- SnReS2Se2 (P3m1), -3% biaxial strain in the (0001) plane: LDA density of states within about 0.4 eV of the Fermi level 0.547 states/eV per atom
- skutterudite CoP3: PBEsol (remark: doubtful) density of states within about 0.4 eV of the Fermi level 0.058 states/eV per atom
- Al5Cu (Pmmn): PBE density of states within about 0.4 eV of the Fermi level 0.396 states/eV per atom
- Mg2Sc (I4_1/amd): LDA density of states within about 0.4 eV of the Fermi level 0.842 states/eV per atom